ωB97M-V//r2SCAN+rVV10 with a CCSD(T) cluster correction run on hydroxylated (101) surface of α-cristobalite SiO2, 4.9 OH nm⁻², all single silanols, reaction O-Sb(NMe2)2* + H2O + H2O → O-Sb(NMe2)(OH)* + HNMe2 + H2O (co-reactant's ligand exchange; following O-H* + Sb(NMe2)3 → O-Sb(NMe2)2* + HNMe2; the grafted Sb is bonded to one O of the surface), 1.63 nm² slab cell (remark: not checked against measurements) finished: adsorption energy of both molecules together, before reaction, negative if bound = -1.06 eV, reaction energy after desorption of the gaseous product, relative to the separated reactants = -0.11 eV, reaction energy from separated reactants to adsorbed products, before desorption = -1.00 eV, ΔE_des for release of both gas-phase products = 0.90 eV
r2SCAN+rVV10 run on β-Si3N4(0001) (NH2: 6.0 nm⁻², NH: 6.0 nm⁻²), etch step (*N)Si(OH)3 + H2O(g) + H2O(g) → *NH + H2O(g) + Si(OH)4(g) (H2O breaking the last Si-N back bond, with a second H2O as the proton's relay; once the site has reacted with 2 H2O), periodic slab with a lateral area of 1.50 nm² (remark: not checked against measurements) finished: total binding energy of the two coadsorbed reactants relative to the free molecules and surface (negative if bound) = -1.32 eV, relative energy of the separated products (separated reactants = 0) = -0.07 eV, reaction energy from separated reactants to adsorbed products = -1.64 eV, ΔE_des for removal of both gas-phase products = 1.57 eV